## gamma′-GaSe
r²SCAN+rVV10 results
me*: 0.16 m0
observed: GaSe (phase not stated): electron mass = 1.6 m_e (along c)

## Rb₂KIrF₆ in C2/m, #12
DFT (r2SCAN) results
me* (DOS): 6.7 m0
effective density of states in the conduction band at 300 K: 4.3e+20 cm⁻³
energy separation to the next conduction band: 0.06 eV
effective mass of a hole (m*h): 36 m0
density of states effective mass of holes: 43 m0
effective DOS Nv (T = 300 K): 7.1e+21 cm⁻³

## Rb₃NdTb₂S₆ in C2/m, #12
r²SCAN+rVV10 results
volume per atom: 28 A^3/atom

## Sr₂FeCrAsO₃ in P4/nmm, #129
DFT (r2SCAN) results
mn* parallel to the (001) plane: 1.3 m0
me*[001]: 14 m0